Computed values

Formula	Symmetry	System	Functional	Remark	Formation energy per atom relative to the parent bulk crystal at 0 K [eV per atom]	Excess energy per unit nominal surface area at 0 K [J/m2]
W2N (ditungsten nitride)	I41/amd, tetragonal	free-standing wire, 0.48 nm across and running along [110],, modeled as a periodic W6N3 cell of 9 atoms	PBEsol on rescaled r²SCAN geometries	not checked against measurements; partly reconstructed from the ideal cut	1.808	2.89